| crystal | symmetry | system | functional | remark | result |
|---|---|---|---|---|---|
| Sn2CuMn3S8 | R3m, no. 160 | - | PBEsol | - | density of states N(E) averaged over approximately EF ± 0.4 eV 0.536 states/eV per atom; spin polarization near EF -2.60 %; largest local magnetic moment (spin contribution) 1.607 Bohr magnetons |
| Mg5HfAu6 | C2/m | - | PBEsol | - | lowest optical phonon frequency at Γ (imaginary shown as negative) 22.62 cm^-1 |
| ZrInAl2 | I-4m2 | (100) surface, 8.0 Å film | PBEsol | - | surface energy 1.7 J/m^2 |
| Ti3V3C5N | P4/mmm | neutral V vacancy (next to 6 C), 48-atom cell, from the pure elements | MACE-MPA-0 (machine-learned potential) | doubtful: the cell's symmetry or starting geometry may have kept it from a lower structure | formation enthalpy 5.5 eV |